First-principles data

Crystal & System & Theory & Remark & Total energy relative to the ferroelectric orthorhombic (Pca2_1) film [meV per formula unit] \\
\hline
antipolar orthorhombic (Pbca) ZrO2 with Si on 6.25% of the cation sites & clamped to the polar phase's (001) plane at -1% biaxial strain, in its own lowest orientation, one quasi-random Zr30Si2O64 cell & LDA & not checked against measurements & 7.0 \\
HfO$_{2}$ with the antipolar Pbca structure & epitaxial constraint: polar phase (111), biaxial strain -1%, orientation chosen by lowest energy for this phase & GGA-PBEsol & not checked against measurements & -19.7 \\
Sr-doped polar orthorhombic ZrO$_{2}$ (Pca2₁) with Sr on 3.12% of cation sites and charge-compensating vacancies on 1.56% of O sites & +1% biaxial strain relative to the polar phase's (111) plane, lowest-energy orientation for this phase, one Zr$_{31}$SrO$_{63}$ SQS cell & HSE06 on r²SCAN+rVV10 geometries & not checked against measurements & 0.0 \\
monoclinic (P21/c) HfO2 with Mg on 3.12% of the cation sites and compensating vacancies on 1.56% of the O sites & clamped to the polar phase's (111) plane at +1% biaxial strain, in its own lowest orientation, one quasi-random Hf31MgO63 cell & GGA-PBEsol & not checked against measurements & 18.3 \\
polar orthorhombic (Pca21) Hf0.5Zr0.5O2 with Ca on 3.12% of the cation sites and compensating vacancies on 1.56% of the O sites & clamped to the polar phase's (111) plane at +1% biaxial strain, in its own lowest orientation, one quasi-random Zr16Hf15CaO63 cell & GGA-PBEsol & not checked against measurements & 0.0 \\
tetragonal (P42/nmc) ZrO2 & clamped to the polar phase's (111) plane at -1% biaxial strain, in its own lowest orientation & LDA & the same calculation in r2SCAN+rVV10 missed its lab check & 5.4 \\
Mg-doped antipolar orthorhombic Pbca ZrO$_{2}$ with 3.12% Mg on the cation sites and 1.56% charge-compensating O vacancies on the O sites & +2% biaxial strain relative to the polar phase's (111) plane, lowest-energy orientation for this phase, one Zr$_{31}$MgO$_{63}$ SQS cell & LDA & not checked against measurements & 1.4 \\
substoichiometric antipolar Pbca HfO$_{2}$ missing 1.56% of its oxygen atoms, with the vacancies uncompensated & clamping: polar-phase (111) plane at 0% biaxial strain, orientation: lowest in energy for this phase, cell: Hf$_{32}$O$_{63}$ & HSE06 on r²SCAN+rVV10 geometries & not checked against measurements & -14.5 \\